Calculations on diffusion of Ti atoms along the Σ5 (310) symmetric tilt grain boundary ([001] tilt axis) in bcc Mo with r²SCAN (remark: this method missed its lab check) yield a segregation energy, E$_{seg}$, with respect to the most stable bulk site in Mo (negative for attraction) of 0.05 eV.